First-principles data

crystal & functional & nearest-neighbour distance to C at the preferred adsorption site [Å] & elevation above the unadsorbed surface's outermost atom at the energetically lowest site [Å] & Bader charge q in the most favorable site [e] & absolute value of the Hirshfeld-projected spin moment on the adatom, most stable site [μB] \\
\hline
Si adatom on bare TaC(100) & r²SCAN+rVV10 & 1.86 & 1.70 & 0.28 & 0.00 \\